{"compound": "Zn at the coherent twin boundary of a Σ3 (111)[1-10] symmetric tilt bicrystal of fcc Rh", "system": "areal solute density 1.33 atoms/nm²", "method": "DFT (r2SCAN)", "remark": "this method missed its lab check", "E_seg at the most stable site (reference: most stable site in bulk Rh, negative = bound) [eV]": -0.10}